Within r²SCAN, a Sn-on-Mg substitution in Mg3Y3PtPd2 in #157 (substituted fraction x = 1/9) is found to have an energy of substitution of -0.81 eV. Within GGA-PBEsol, Ge substituting for Si (site 3 of 3) in 5H-CaAlSi in P-6m2 (1 in 20) is found to have an energy of substitution of -0.23 eV. Within r2SCAN+D3(BJ), a Ga-on-Cd substitution in MgCdZn2O4 in #82 (substituted fraction x = 1/5) (remark: doubtful) is found to have an energy of substitution of -1.38 eV. A Sn-on-Al substitution in Ag2ZnAlTe4 in #82 (substituted fraction x = 1/4) was studied in HSE, where its energy of substitution equals 0.20 eV. Within PET-OMAD-S (machine-learned potential), Si substituting for Ge in Pd3PtGe2 in C2/c (1 in 8) is found to have an energy of substitution of -0.59 eV. A Ge-on-Sn substitution in Ag7Sn in #225 (substituted fraction x = 1/4) was studied in SevenNet-0 (machine-learned potential), where its energy of substitution equals 0.32 eV. An Ag-on-Ge substitution (site 4 of 4) in Ge4SSe3 in #4 (substituted fraction x = 1/16) was studied in HSE (remark: doubtful: it includes the strain energy of another functional's geometry), where its energy of substitution equals 0.87 eV. Within HSE, an Al-on-Ga substitution in LaZn5Ga2 in #71 (substituted fraction x = 1/8) is found to have an energy of substitution of 0.28 eV. A Zn-on-Cu substitution in ScPd2Cu in #123 (substituted fraction x = 1/8) was studied in SevenNet-l3i5 (machine-learned potential), where its energy of substitution equals -0.41 eV. A Ga-on-Hg substitution in Cu2HgSiSTe3 in #8 (substituted fraction x = 1/4) was studied in PET-OMAD-S (machine-learned potential), where its energy of substitution equals 0.06 eV. Within GGA-PBEsol, Fe substituting for Pt (next to 8 Cr and 4 Pt) in Cr5Pt3 in Cmmm (1 in 12) (remark: doubtful) is found to have an energy of substitution of 1.09 eV. Within DFT-LDA, a Cu-on-Fe substitution in V2MoFe in #123 (substituted fraction x = 1/8) (remark: doubtful: it includes the strain energy of another functional's geometry) is found to have an energy of substitution of 0.95 eV. Within HSE, a N-on-C substitution in Zr2TiC in #187 (substituted fraction x = 1/8) (remark: doubtful: it includes the strain energy of another functional's geometry) is found to have an energy of substitution of -1.77 eV. A C-on-N substitution (4-fold site) in LaTaN2O in #11 (substituted fraction x = 1/12) was studied in HSE, where its energy of substitution equals 4.21 eV. A Ga-on-Se substitution in AgSe2NbO7 in #63 (substituted fraction x = 1/8) was studied in HSE06+D3(BJ) (remark: doubtful: it includes the strain energy of another functional's geometry), where its energy of substitution equals -0.60 eV. Sb substituting for Ge in Cu7Ge in Fm-3m (1 in 4) was studied in MS1 (remark: doubtful: it includes the strain energy of another functional's geometry), where its energy of substitution equals 0.62 eV.